Calculated properties

Calculations on Ta2WCN2 [Cm] with WC yield a N(E) within ~0.2 eV of EF of 0.082 states/eV per atom.
With r2SCAN, we obtain for ZnCdMg2SeS3 [Cm] an ε(0) of 7.8.
With PBEsol0, we obtain for In2Ga2PAs3 [R3m] a computed E_gap of 1.01 eV.
Calculations on orthorhombic AlAgO2 (+2.4% shear strain between [001] and [010]) with PBEsol yield a frequency of the lowest Γ-point optical mode (negative values denote imaginary frequencies) of 46.16 cm⁻¹.
With PET-OMAD-S (machine-learned potential), we obtain for Ni5Zr [Cmmm] (+1.6% uniaxial strain along [010], other dimensions held) an E_strain of 2.429 meV per atom and a uniaxial stress σ (positive in tension) of 4.032 GPa.
With r²SCAN+rVV10, we obtain for SnMo3S7Te [P3m1] (+0.5% uniaxial strain along [1-100]) a N(E) within ~0.4 eV of EF of 0.082 states/eV per atom.
With OFR2, we obtain for GaPtSrBa [R3m] a cell volume per atom of 35.1 Å³/atom.
With LDA, we obtain for In2FeSi [P6_3/mmc] (remark: doubtful: it includes the strain energy of another functional's geometry) a formation energy from the elements of 0.09 eV atom⁻¹.
Calculations on RbAuC2 [P4/mmm] (-3% uniaxial strain along [001]) with vdW-DF-cx yield a computed smallest direct gap of 1.822 eV.
With PBEsol+SOC, we obtain for FeMn2Ti3 [P4/mmm] (-1.5% biaxial strain in the (001) plane) (remark: doubtful) a computed E_gap of 0.00 eV.
Calculations on TiSe [P6_3/mmc] (-1% uniaxial strain along [0001]) with HSE06 yield a computed E_gap of 0.00 eV.
With SCAN, we obtain for AgMoHf2 [P4/mmm] a computed E_gap of 0.00 eV.
Calculations on AgCuSr2P2 [P-6m2] with r2SCAN (remark: doubtful: the gap is so narrow that the bands may be inverted) yield an electron effective mass of 0.69 mₑ.
With WC, we obtain for BiLaRbKSe4 [P2/m] (remark: doubtful: it includes the strain energy of another functional's geometry) a formation energy from the elements of -1.29 eV atom⁻¹.
Calculations on Zn2Cd2CaTe5 [R3m] with r2SCAN yield an electron effective mass of 0.12 mₑ.
With HISS, we obtain for VPt3 [Pm-3m] (remark: without LO-TO splitting) a highest optical phonon frequency at Γ of 214 cm⁻¹.